crystal  case  method  remark  BE(N 1s) relative to E_vac of the surface prior to adsorption (single-line experimental calibration) [eV]
bare a-InGaZnO₄  N atom (in C6H16NSi; bonded to 2 C and Si, and to Ga of the surface) of reacted SiH3(NiPr2) (split into C6H16NSi (on Ga and O) and H (on Zn)), coverage 0.86 × 10¹⁴ cm⁻²  HSE06 ΔSCF on r2SCAN+rVV10 geometries  its lab check passed, but had no case like this; one small patch, and a learned potential made the glass; other products may be lower  405.80